Simulation summary

Mg3Y3IrZn2 [P-62m], (10-10) surface, 12.3 Å film
functional: r²SCAN+SOC
remark: doubtful: it includes the strain energy of another functional's geometry
surface formation energy: 1.1 J m⁻²

CoRh2Hf3 [No. 123]
functional: rev-vdW-DF2
remark: doubtful: a missing or small moment may come from starting with too little spin, or none
electronic density of states near the Fermi level (within about 0.4 eV): 0.933 states/eV per atom

CdNa2Br3Cl [No. 38]
functional: HSE06
remark: doubtful: it includes the strain energy of another functional's geometry
mixing energy relative to Na2CdBr4 and Na2CdCl4 in the Cmmm structure: 5.399 meV/atom

In2Ba2O5 [No. 12], K_{Ba} center, 12.5% K
functional: r²SCAN+rVV10
M_tot per cell: 1 Bohr magnetons
maximum spin magnetic moment on a single atom: 0.602 Bohr magnetons